First-principles data

AlB3P2As2 in P3m1; GGA-PBEsol; K_0: 116 GPa
scandium niobate (ScNbO4) in C2/m; PET-OMAD-S (machine-learned potential); K_0: 156 GPa
HfZr3Au2 in P4mm; PET-OMAD-S (machine-learned potential); K_0: 121 GPa
ordered Lu2Te0.5S2.5 in Pm; PET-MAD-S 1.6 (machine-learned potential); K_0: 51 GPa